DFT results

Q: What does DFT-LDA give for N₃Nb₂Ta (space group P-6m2)?
A: The density of states within about 0.2 eV of the Fermi level is 0.102 states/eV per atom.

Q: What does rev-vdW-DF2 give for B2NAs (space group P3m1) (on the lattice of B2NP)?
A: The density of states within about 0.2 eV of the Fermi level is 0.211 states/eV per atom.